Simulation summary

HgCl2 (Pnma)
functional: r²SCAN+D4
mass per unit volume: 5.53 g/cm^3
E_compound − E_competing phases: -97 meV/atom
lab value: density = 5.6 g/cm³ (orthorhombic, 298 K)

Ta5Ga3 (I4/mcm)
functional: GGA-PBE
net magnetization: 0.0 μB per atom

Ni2TiTcO6 (R-3)
functional: r²SCAN+rVV10
net magnetization: 0.0 μB per atom

Hg3MnS2F6 (P-3m1)
functional: r²SCAN+U+rVV10
mass per unit volume: 6.54 g/cm^3
E_compound − E_competing phases: 50 meV/atom

chalcopyrite MgSiAs2 (I-42d)
functional: r²SCANh
volume per atom: 23 Å3/atom

Cu2SnBr6 (R-3)
functional: vdW-DF3-opt2
mass per unit volume: 4.96 g/cm^3
E_compound − E_competing phases: 12 meV/atom

VCo2B6 (P6/mmm)
functional: r²SCAN
net magnetization: 0.0 μB per atom

AgPdF6 (P-1)
functional: r²SCAN+rVV10
remark: the magnetic order is undecided
net magnetization: 0.0 μB per atom

W2MoS (P4/nmm)
functional: r²SCAN+rVV10
volume per atom: 16 Å3/atom

BaZrSe3 (Pnma)
functional: r²SCAN+rVV10
bulk modulus: 65 GPa

Na7Lu7Cd2O16 (P222)
functional: HSE
mass per unit volume: 7.50 g/cm^3
E_compound − E_competing phases: 20 meV/atom

Na3YbF6 (P-31c)
functional: r²SCAN
volume per atom: 15 Å3/atom

LiOH·H2O (C2/m)
functional: optB86b-vdW
net magnetization: 0.0 μB per atom

ZnW3N5 (Cm)
functional: r²SCAN
net magnetization: 0.0 μB per atom

Sb4Se3S3 (Pmc2_1)
functional: r²SCAN+D4
volume per atom: 26 Å3/atom

RbCuHf2Te5 (P21/m)
functional: r²SCAN
net magnetization: 0.0 μB per atom

Sr2TaMoO6 (P21/c)
functional: r²SCAN
heat of formation: -3.0 eV/atom

LuPd2Al (P6_3/mmc)
functional: r²SCAN
volume per atom: 18 Å3/atom

LiNi2O4 (Imma)
functional: r²SCAN
volume per atom: 9 Å3/atom

Fe3O3(BO3) (P63/m)
functional: r²SCAN
largest atomic magnetic moment: 3.64 μ_B
magnetisation μ0M: 0.00 T
min(E_non-FM) − EFM: -328 meV per magnetic atom

CsTlLu2Se4 (P2/m)
functional: HSEsol
net magnetization: 0.0 μB per atom

Bi2MnO6 (P-31m)
functional: r²SCAN+rVV10
largest atomic magnetic moment: 2.77 μ_B
magnetisation μ0M: 0.00 T
unsigned degree of spin polarisation at EF: 0.0 %
min(E_non-FM) − EFM: -49 meV per magnetic atom

Ba2TaMoO6 (P4/mmm)
functional: r²SCAN
calculated band gap Eg: 1.2 eV

Li3Co2RuO6 (C2)
functional: r²SCAN+U
remark: the magnetic order is undecided
largest atomic magnetic moment: 2.63 μ_B
magnetisation μ0M: 0.00 T
min(E_non-FM) − EFM: -27 meV per magnetic atom